NbMoAlC (P63mc), neutral Al vacancy, 32-atom cell; PBEsol+DMFT; largest paramagnetic-state d-shell local moment at long times: 0.099 Bohr magnetons; largest instantaneous d-shell magnetic moment: 1.752 Bohr magnetons
tetragonal calcium ruthenium rhodium arsenide (CaRuRhAs2) (I-4m2), (100) surface plane, d_slab = 8.2 Å; r2SCAN; average nearest-neighbor distance: 2.506 angstrom; slab thickness between the outermost nuclei: 7.861 angstrom; minimum distance between any two atoms: 2.346 angstrom
Cr4Rh4Ni5 (I4/m); r²SCAN+rVV10; density of electronic states g(E) within roughly 0.4 eV on either side of the Fermi level: 1.194 states/eV per atom
rhombohedral calcium ruthenium oxide (Ca4RuO6) (R-3c); PBEsol; spin polarisation in the vicinity of the Fermi level: -75.24 %; maximum spin magnetic moment on a single atom: 1.344 Bohr magnetons
cubic CuBC4N4 (copper(I) tetracyanoborate) (P-43m), Ta dopant on a Cu site, substituted fraction x = 1/4; r²SCAN+rVV10; ΔE_sub: 1.85 eV
orthorhombic Pb4SnSe2Te3 (Imm2), (010) surface plane, d_slab = 9.5 Å; HSE06; calculated minimum vertical band gap: 1.205 eV
tetragonal intermetallic YbGa2Al2 (I4/mmm), neutral Al-on-Yb antisite defect, 25-atom supercell; r2SCAN; mean radial displacement of the defect's first coordination shell (positive outward): -0.011 angstrom; maximum host-atom displacement: 0.024 angstrom
Ru2Ni3AlSi4 (Cmmm); PBEsol (remark: doubtful: the cell and its end members may not have kept one structure); ΔH_mix relative to Ru2Ni3Al5 (Cmmm) and Ru2Ni3Si5 (Cmmm): -50.54 meV per atom
tetragonal intermetallic RuCo2Cu (P4/mmm); MS-B86bl; density of electronic states g(E) within roughly 0.4 eV on either side of the Fermi level: 0.691 states/eV per atom; spin polarisation in the vicinity of the Fermi level: -18.04 %; maximum spin magnetic moment on a single atom: 1.978 Bohr magnetons
orthorhombic In2BiSbO8 (Immm); SCAN0; calculated VBM–CBM gap: 2.21 eV
Sc4RhPt2Pd (R-3m), neutral Pt-on-Pd antisite, 32-atom cell; r2SCAN; density of electronic states g(E) within roughly 0.4 eV on either side of the Fermi level: 0.559 states/eV per atom
Nb2Mn3Pt (P63/mmc), Pd substituting for Pt, 1 in 6; HSE06; ΔE_sub: 1.01 eV
In3Al2BAs6 (Cm); PBEsol; formation energy per atom: -0.11 eV/atom
rhombohedral SnGe4S2Te3 (R3m), (11-20) surface plane, d_slab = 6.1 Å; r2SCAN; conduction band minimum below the vacuum level: 4.22 eV
Ta3Nb2W5 (P2/m), (110) surface, 4.7 Å film; HSE06; calculated VBM–CBM gap: 0.00 eV
rhombohedral intermetallic CoNi4 (R-3m); MEAM (force field); atomic volume: 10.9 Å^3/atom